Calculated properties

Calculations on PuGe2 [C2/c] (under uniaxial strain of +2.25% in the [001] direction, other dimensions fixed) with DFT-PBEsol yield a highest spin magnetic moment among all atomic sites of 4.972 Bohr magnetons.
Calculations on SiGe [P3m1] with DFT-PBEsol yield a direction-averaged hole mass m_h (harmonic mean) of 0.179 m_0.